Computed values

Mg2AuAlTe4 [I-42m] was studied in DFT-HSE06, where its calculated energy gap equals 2.0 eV.